Compound  Case  Functional  Remark  Piezoelectric constant d33 [pm/V]  Piezoelectric constant d31 [pm/V]  Piezoelectric constant d32 [pm/V]  Piezoelectric constant d15 [pm/V]  Piezoelectric constant d24 [pm/V]
polar Pca2₁ Hf0.5Zr0.5O2 with cation-site Al and anion-site Cl fractions of 6.25% and 3.12% respectively  fully relaxed (zero stress), one Hf15Zr15Al2O62Cl2 SQS realization, single ferroelectric domain, Voigt axes 1 ∥ long lattice vector and 3 ∥ P counted from fluorite  LDA  not checked against measurements; uncertain, as one strain is very soft  -3.2  -3.9  -2.7  -4.4  6.9